When a surface O atom (bonded to 2 Hf, and to Hf of the adsorbate; accepting an H bond from O; 0.2 Å below the adsorbate-free surface's top heavy atom) beside intact adsorbed Hf(NMe2)4 on monoclinic HfO2(001) hydroxylated to 7.6 bridged OH groups/nm² (adsorbed at an areal density of 0.95/nm²) is calculated with r2SCAN+rVV10 (remark: at best metastable, as a reacted form is lower), the shortest bond length O-Hf is 2.10 Å, the longest bond length O-Hf is 2.11 Å, the bond length O-Hf (to the adsorbate) is 2.17 Å and the hydrogen-bond length from H to its acceptor (accepted from O) is 1.72 Å.